clean Cu(111) vs. SiOCH modelled as methylated a-SiO2 with 2.8 Si-CH3/nm² and 1.4 OH/nm², initial uptake of tricarbonyl(2,3-dimethylbutadiene)ruthenium after the inhibitor pyridine (100 Pa; a layer with a one-molecule gap in each cell wherever it stays), precursor supplied at 10 Pa / transition-state theory on r²SCAN+rVV10 (no better than guessing on published processes) (remark: this method missed its lab check on sticking probabilities; first steps on ideal surfaces, not a film's selectivity; one patch of a glass that a learned potential made; the limits are for a further step that takes 1 s or no time; the slab may have a lower form; this approach missed its lab check on selectivity; uptake on Cu(111) is rough; uptake on SiOCH may be too low) / lower limit of log10 of the uptake-rate ratio Cu(111)/SiOCH at 250 °C: -7.4 / upper limit of log10(R_Cu(111)/R_SiOCH) for uptake at 250 °C: -5.8